Simulation summary

At the r2SCAN+rVV10 level, antipolar orthorhombic (Pbca) Hf0.25Zr0.75O2 with Ca on 3.12% of the cation sites and compensating vacancies on 1.56% of the O sites (stress-free, one quasi-random Zr24Hf7CaO63 cell) shows an average Bader charge of Ca of 1.58 e, an average Bader charge of Zr of 2.69 e, an average Bader charge of Hf of 2.73 e and an average Bader charge of O of -1.35 e.